[r²SCAN] InGaZnO4 (amorphous, low density, 4.75 g/cm³), O atom (neighbours Ga at 1.85 Å (which has 3 O), Ga at 1.88 Å (4 O), In at 2.16 Å (5 O); 3.07 Å from the defect) at an O vacancy (charge +1; the missing O was bonded to 1 In and 2 Ga; nearest metals Ga at 1.9 Å, In at 2.2 Å, Ga at 2.6 Å, Zn at 3.2 Å and Zn at 3.3 Å) (remark: not checked against measurements; a learned potential made the glass; this form is never the stable one in HSE06): ¹⁷O Fermi contact term = -63.2 MHz, principal value of A(¹⁷O) with the smallest magnitude = -54.6 MHz, principal ¹⁷O hyperfine coupling constant of intermediate magnitude = -54.8 MHz, principal ¹⁷O HFCC (largest in magnitude) = -80.1 MHz
[r²SCAN] a-In–Ga–Zn–O with cation ratio In:Ga:Zn = 2:1:1, O atom (neighbours Ga at 1.85 Å (which has 4 O), Ga at 1.89 Å (4 O), In at 2.40 Å (6 O); 2.05 Å from the defect) at an O vacancy (charge +1; the missing O was bonded to 1 In, 1 Ga and 1 Zn; nearest metals Zn at 1.7 Å, Ga at 2.0 Å, In at 2.2 Å, Ga at 2.8 Å and Zn at 3.5 Å) (remark: not checked against measurements; a learned potential made the glass; it may ionize in a larger cell; this form is never the stable one in HSE06): ¹⁷O Fermi contact term = -40.3 MHz, principal value of A(¹⁷O) with the smallest magnitude = -31.8 MHz, principal ¹⁷O hyperfine coupling constant of intermediate magnitude = -32.0 MHz, principal ¹⁷O HFCC (largest in magnitude) = -57.0 MHz